Computed values

formula & symmetry & system & functional & result \\
\hline
ordered InP$_{0.5}$Sb$_{0.5}$(010) & P2$_1$/m & film thickness 8.3 Å & DFT (PBEsol) & specific surface energy 0.49 J m-2 \\
Co2Al5 & P63/mmc & Pb substituting for Co (12-fold site), 1 in 8 & DFT (PBEsol) & ΔE$_{sub}$ 5.12 eV \\